DFT results

hybrid DFT (HSE06) predicts that C substituting for O in MgY3O (C2/m) (1 in 7) has a substitution energy of 4.19 eV.
hybrid DFT (HSE06) gives the (11-20) surface plane of AlMn4C2As (P-6m2) (thickness t = 5.8 Å) a calculated VBM–CBM gap of 0.00 eV.